{"compound": "AgCu₂O₄", "space_group": "P2/m", "method": "MACE-MPA-0 (machine-learned potential)", "energy relative to the P-1 order with 67% unlike pairs [meV/atom]": 25.76}